Computed values

compound; case; theory; smallest-magnitude principal value of the ¹³C hyperfine tensor [MHz]; middle principal component of the carbon-13 HFC tensor (ordered by magnitude) [MHz]; principal ¹³C hyperfine coupling constant of largest magnitude [MHz]; core contribution to A_iso(¹³C) [MHz]
4H-silicon carbide; Be–S defect pair (Be_{Si}–S_{C}), 4H polytype, charge +1, spin 1/2, on the hexagonal site of Si and the quasi-cubic site of C, about C1 symmetry, nucleus: C with 4 Si at 1.88 to 1.90 Å, 2.97 Å from the atom with the most spin; DFT-HSE06; 3.89; 4.08; 28.4; -9.10
diamond (carbon); As–N defect pair (As_{C}–N_{C}), charge +1, spin 1/2, about Cs symmetry, nucleus: C with 3 C at 1.48 to 1.49 Å, with the most spin; DFT-HSE06; 96.6; 97.5; 313; -86.4